Calculated properties

| Formula | Space group | Case | Theory | Ar LVM energy (lowest of 3 modes, fixed host) [meV] | Second-lowest of the three local vibrational mode energies of Ar (host atoms fixed) [meV] | ħω_max of the three Ar modes (fixed host) [meV] |
|---|---|---|---|---|---|---|
| ScAl | Pm-3m, cubic | Ar bound to the Al vacancy, Ar coordinated by 8 Sc and 1 Al | r²SCAN | 16 | 21 | 21 |